Computed values

Calculations on iridium (001) on palladium silicide (11−21) with r2SCAN+rVV10 yield a work of interfacial separation per unit area of 4.28 J/m^2, a work of adhesion (limited to the metal's work of cohesion) of 4.28 J/m^2, a Young's contact angle of 78 degrees and an interfacial spacing d of 1.50 Å.